Computed values

With the Wannier-Mott model (on r2SCAN's masses and permittivity), we obtain for tetragonal Cs2RbHgH4F (I4/mcm) a binding energy of the exciton by the Wannier-Mott model of 0.417 eV and a radius of the exciton by the Wannier-Mott model of 5.6 Å.